First-principles data

Within HSE06 hybrid DFT, the (100) face of LaRhNiP2 (P4/nmm, tetragonal) (12.2 Å thick film) is found to have a computed band gap E_g of 0.00 eV.
The (010) face of La2AlSi (Amm2, orthorhombic) (9.0 Å thick film) was studied in r2SCAN meta-GGA, where its mean density of states in a window of roughly ±0.2 eV centred on E_F equals 0.968 states/eV per atom.
A neutral vacant chromium site in Ta4Cr3 (P6/mmm, hexagonal) (28-atom supercell, Cr-rich conditions) was studied in r2SCAN meta-GGA, where its energy of formation equals 3.51 eV.
Within r2SCAN meta-GGA, nitrogen at the oxygen position (site 1 of 7) in Y3TaO7 (P-1, triclinic) (on 1 of 28 sublattice sites) is found to have an energy of substitution of 5.25 eV.
Ag2Al (P-62m) was studied in HSE06 hybrid DFT, where its computed band gap E_g equals 0.00 eV.
Yttrium at the zirconium position (site 1 of 4) in Zr5Te6 (P-3m1, trigonal) (on 1 of 15 sublattice sites) was studied in r2SCAN+SOC (remark: doubtful: it includes the strain energy of another functional's geometry), where its energy of substitution equals -0.67 eV.
Within DFT (PBEsol), neutral interstitial oxygen in In2AlAs3 (P-3m1, trigonal) (24 atoms per supercell) is found to have a largest displacement magnitude among host-lattice atoms of 0.585 Å.
Within HSE06 hybrid DFT, the (110) surface of CdHg2Se2Te (Cmc21) (13.2 Å film) is found to have a computed band gap E_g of 1.32 eV.
Within DFT (PBEsol), a neutral vacant hafnium site in HfTiFeIr (F-43m, cubic) (vs. pure elements, 32 atoms/cell) is found to have an energy of formation of 3.22 eV.
Within HSE06 hybrid DFT, the (100) face of La3AuAg3 (Imm2, orthorhombic) (5.6 Å thick film) (remark: doubtful: it includes the strain energy of another functional's geometry) is found to have a surface energy of 0.82 J m-2.
Within r2SCAN meta-GGA, the (110) face of La2CoPtGe4 (Amm2, orthorhombic) (4.6 Å thick film) is found to have a mean density of states in a window of roughly ±0.2 eV centred on E_F of 0.674 states/eV per atom.
A (10-10)-oriented film of Y4PdZn2Al (roughly 7 Å in thickness, a {211} face of the cubic parent, outermost aluminum substituted with gallium) was studied in DFT (PBEsol), where its nearest-neighbor distance averaged over all atoms equals 2.907 Å, its thickness between the outermost atoms equals 5.861 Å and its nearest-neighbor distance between a substituted site and the rest of the film equals 2.917 Å.